Computed values

An O atom (bonded to 1 In and 2 Zn at 1.80 to 2.12 Å) in amorphous InGaZnO4 with a low mass density of 4.75 g cm⁻³ (pristine, quenched model 7) was studied in DFT (r2SCAN) (remark: such values missed their lab check; a learned potential made the glass; the sign means little, as η is near 1), where its C_Q (e²qQ/h) of ¹⁷O equals 4.99 MHz and its quadrupolar asymmetry parameter ηQ equals 1.
the gas-phase dissociation Cd(OH)⁻ → Cd + OH⁻ was studied in ωB97M-V//ωB97X-D3(BJ) (remark: not checked against measurements), where its fragmentation energy at 0 K equals 1.44 eV.
isolated H adatom on an unsupported MoSi2N4 monolayer was studied in hybrid DFT (HSE06) (remark: such sites, shapes and spins missed their lab check), where its total magnetic moment (spin only) in charge state +1 equals 0.0 Bohr magnetons, its nearest-neighbor H–N distance in charge state +1 equals 1.03 angstrom, its H atom height h relative to the outer atomic plane of the sheet at charge +1 equals 1.09 angstrom, its atomic charge of H by Bader partitioning, total charge +1 equals 0.45 e, its total magnetic moment (spin only) in charge state -1 equals 0.0 Bohr magnetons and its nearest-neighbor H–Si distance in charge state -1 equals 1.48 angstrom.
An O atom (neighbours Ga at 1.81 Å (which has 4 O), In at 2.11 Å (5 O), In at 2.16 Å (5 O); 2.63 Å from the defect) at interstitial H (charge -1; as H on metal; nearest metals In at 1.8 Å, In at 2.0 Å, In at 3.0 Å, Ga at 3.0 Å and Zn at 3.2 Å) in In-Ga-Zn oxide (amorphous, 2:1:2 metal atomic ratio) was studied in LAK ΔSCF on r²SCAN geometries (remark: not checked against measurements; a learned potential made the glass; usually not the lowest form at this charge; without the cell's charged background, about 0.2 eV higher per unit of positive charge), where its ΔBE(O 1s) relative to the O mean in the defect-free film equals -0.06 eV.
Within LDA on r²SCAN+rVV10 geometries, a vacuum-separated HfO2 (001) slab containing 6 cation planes and constructed from the non-centrosymmetric orthorhombic structure (space group Pca2_1) (polar axis c, 1×2 cell, with 2 × (OH⁻ added on the positive face and H⁺ added on the negative face), doped with 1 Al for Hf and 1 interstitial H per 52 Å² cell, dopants in the outermost cation layer at the polarization's negative face) (remark: the same calculation in r2SCAN+rVV10 missed its lab check) is found to have an Al segregation energy ΔE_seg (mid-film reference, negative when energetically preferred) of -1.476 eV per Al.
Within harmonic transition-state theory on rev-vdW-DF2, the reaction Mo(N(CH3)2)4* → Mo(CH3NCH2)(N(CH3)2)3* + H* on Mo(110) precovered with 11.4 H per nm² (1.75 nm² of surface per periodic cell) (remark: this method missed its lab check on clean surfaces' barriers; may be too fast, as any rise to the separated fragments isn't counted) is found to have a decadic logarithm of the forward rate coefficient in s⁻¹ at 200 °C of 7.6, a decadic logarithm of the forward rate coefficient in s⁻¹ at 300 °C of 8.3, a decadic logarithm of the forward rate coefficient in s⁻¹ at 400 °C of 8.9 and a log₁₀ of the reaction probability per gas-surface collision at 300 °C, without blocking by the layer of 0.0.
Bi-substituted Pbca Hf0.5Zr0.5O2 (antipolar orthorhombic), Bi/(all cations) = 12.5%, compensating O vacancy site fraction = 3.12% (unstressed, disorder represented by a single Hf14Zr14Bi4O62 quasirandom cell) was studied in r²SCAN+rVV10, where its effective coordination number of O equals 3.3 and its average bond length lav of O equals 2.147 angstrom.
Within DFT (r2SCAN), diffusion of the Sn_Si-V_Si complex in 4H-silicon carbide (P63mc) (path: the lowest for long-range travel within one plane, charge -2) (remark: a rival form or path lies close; the supercell may bias an open shell's anisotropy; not checked against measurements) is found to have a diffusion barrier at -1.5% volume change under isotropic (hydrostatic) strain of 2.967 eV, a diffusion barrier at +1.5% volume change under isotropic (hydrostatic) strain of 3.017 eV, a hopping barrier for (001) biaxial strain of -2% of 2.952 eV, a hopping barrier for (001) biaxial strain of +2% of 3.042 eV, a migration energy at -1% strain under uniaxial stress along [100], most favorable orientation of 2.816 eV and a migration energy at +1% strain under uniaxial stress along [100], most favorable orientation of 2.915 eV.
GeF4(ads) on clean Cu(111) (adsorbed without dissociation, 1.14/nm²) was studied in r²SCAN+rVV10 (remark: at best metastable, as a reacted form is lower in r2SCAN+rVV10), where its Bader charge on the adsorbate (net, positive for electron loss) equals -1.06 e and its adsorption-induced work function change equals 1.29 eV.
The reaction [C5H7O2]* + Ru(tmm)(CO)3 → [C5H7O2]Ru(tmm)(CO)2* + CO (Ru(tmm)(CO)3 = tricarbonyl(trimethylenemethane)ruthenium) at a full inhibitor layer of acetylacetone (enol) (bound by Hacac + OH* → C5H7O2* + H2O; 3.3 per nm²), less one molecule per cell, on amorphous HfO2 with 6.7 OH per nm² (1.19 nm² cell, gas at 10 Pa) was studied in transition-state theory on HSE06-D3(BJ)//r²SCAN+rVV10 (remark: not checked against measurements; an unconfirmed saddle; one patch of a glass that a learned potential made; with estimated vibrations), where its Arrhenius Ea of the reaction from the adsorbed state at 250 °C equals 2.23 eV, its log10 of the first-order rate constant for reaction of the adsorbed species, in s⁻¹, at 250 °C equals -8.3, its lg(k_rev/s⁻¹), T = 250 °C equals 4.1 and its log10 γ (γ = reaction probability per collision) at 250 °C equals -21.5.
the aqueous cleavage of the Sn-O bond of Sn(OH)3-OIn(OH)2(H2O) (a cluster model of an oxide of In, Ga, Zn or Sn, such as IGZO or ITO) by oxalic acid (3 additional explicit waters, etchant concentration 1 mol/L, via initial coordination of the entering group to the metal) was studied in r²SCAN-D4/SMD//B3LYP-D4 (remark: this method missed its lab check; the vibrations don't confirm a saddle; includes the metal's uptake of water; the metal may hold too few waters; forms with a further bridge, which can be much lower, were left out), where its free energy of the Sn–O bond-forming transition state TS1 relative to the isolated reactants at 25 °C equals -20.5 kJ mol⁻¹.
Within RPBE//PBE0-D3(BJ), the gas-phase reaction SiBr2Cl2 → SiBrCl2 + Br is found to have a reaction enthalpy at 298 K of 326.7 kJ mol⁻¹.
Within a collision-limit estimate on ωB97M-V//PBE0-D3(BJ), the gas-phase reaction SnCl3(acac) → SnCl3 + acac (acac: acetylacetonato) (remark: not checked against measurements) is found to have a log₁₀ of the upper-bound high-pressure-limit rate coefficient in s⁻¹ at 200 °C of -13.0, a log₁₀ of the upper-bound high-pressure-limit rate coefficient in s⁻¹ at 300 °C of -7.2 and a log₁₀ of the upper-bound high-pressure-limit rate coefficient in s⁻¹ at 400 °C of -3.1.
Within transition-state theory on PBE0-D3(BJ), the gas-phase reaction Zr(OMe)4 + HF → ZrF(OMe)3 + MeOH (remark: not checked against measurements; the reactants first form a complex; the barrier from the reactants' complex may be much higher; at the collision or kT/h limit) is found to have a common logarithm of the pseudo-unimolecular rate constant in s⁻¹ at 300 °C with the co-reactant at 100 Pa of 6.9.
Within rev-vdW-DF2, Ti in place of one Si atom 1.9 Å below the Si-terminated TaSi2(10-12) surface is found to have a height of Ti relative to the top atomic plane of the clean surface of -2.03 angstrom, an off-site displacement of Ti of 0.20 angstrom, a nearest-neighbor Ti–Si distance of 2.62 angstrom, a nearest-neighbor Ti–Ta distance of 2.63 angstrom, an AIM atomic charge q_Ti of 0.98 e and a maximal displacement magnitude among host atoms of 0.16 angstrom.
Within r²SCAN molecular dynamics, the recoil ejection of F from the surface of initially bare TiN(100), then modified (added F: 2.8 per nm²) (kick along the outward normal to the F atom, which has 1 F-Ti bond to the surface and is outermost, 0.71 nm² cell at 0 K) (remark: not checked against measurements; the fragment may still share charge with the slab where its flight was stopped) is found to have an estimated asymptotic outward kinetic energy of F for an initial recoil energy of 6.479 eV of 0.28 eV.